Simulation summary

| formula | space group | theory | calculated energy band gap [eV] | expt. |
|---|---|---|---|---|
| CdTe | I4/m | GW (G0W0 from r2SCAN) | 1.60 | CdTe (phase not stated): band gap 1.5 eV (rounded value) |